| Compound | Symmetry | Theory | Result | expt. |
|---|---|---|---|---|
| Ba2CN2H2 | No. 164 | B1WC | average volume per atom 19.9 A^3/atom | - |
| NaCN | No. 160 | HSE12 | calculated Eg^dir 7.733 eV | - |
| ordered Sn0.5Ge0.5As0.75P0.25 | No. 5 | DFT-r2SCAN | mass per unit volume 5.343 g/cm3; mean NN distance 2.485 Å; a-axis lattice constant 10.86 Å; cell parameter along the b axis 6.805 Å; c-axis length 6.720 Å; lattice parameter β (conventional cell) 127.0 deg | - |
| La2Pd4GaAl3 | P-4m2 | PET-OMat-S (machine-learned potential) | E_f -0.85 eV per atom | - |
| C6H8P2O4S | No. 11 | TASK | hole conductivity effective mass (directional harmonic mean) 1.100 m0 | - |
| TaW2Mo13 | No. 123 | DFT-PBEsol | lowest zone-center optical phonon frequency (negative if imaginary) 124.0 cm⁻¹ | - |
| Pd4Co5Ni | No. 187 | DFT-PBEsol | E_f 0.08 eV per atom | - |
| Fe3Pt2Co3 | No. 115 | DFT-r2SCAN | average volume per atom 12.6 A^3/atom | - |
| Ba6TiO8 | Fm-3m | DFT-PBEsol | hole conductivity effective mass (directional harmonic mean) 0.985 m0; isotropic shear modulus μ (Hill approximation) 43.27 GPa; E_Hill 110.9 GPa; C12 52.88 GPa; C44 40.63 GPa | - |
| Ba2AlO4 | No. 139 | DFT (LDA) | mean density of states in a window of roughly ±0.2 eV centred on EF 1.044 states/eV per atom | - |
| coesite (SiO2) | - | MACE-MPA-0 (machine-learned potential) | E_f -2.94 eV per atom | formation enthalpy -906 kJ/mol, or -3.13 eV/atom (coesite) |
| Hf2Rh2Zn | P4/mbm | PET-OMat-S (machine-learned potential) | C44 46.48 GPa; νH 0.418 | - |